hydroxylated α-cristobalite SiO₂(101) (single silanols, 4.9 OH/nm²), band of the bend of OH bonded to Hf and Si (one mode per cell) at the reacting site after the step Ge-O-H* + HfCl4 → Ge-O-HfCl3* + HCl (earlier: GeCl4 binds at O-H and loses Cl as HCl, then H2O replaces the grafted group's Cl with OH, releasing HCl (three times)), 1.6 nm² surface cell by rev-vdW-DF2 (remark: not checked against measurements; the product may have lower forms) -> infrared intensity (per cell, field normal to the surface) 80 km/mol